{"formula": "AuAgCuIn", "sg": "P3m1", "case": "(11-20) surface, 7.5 Å film", "xc": "r²SCAN+SOC", "remark": "doubtful: it includes the strain energy of another functional's geometry", "surface formation energy [J/m²]": 0.61}
{"formula": "Co7Pt6(10-11) surface", "sg": "R-3m", "case": "12.1-Å-thick slab", "xc": "MACE-MPA-0 (machine-learned potential)", "surface formation energy [J/m²]": 1.92}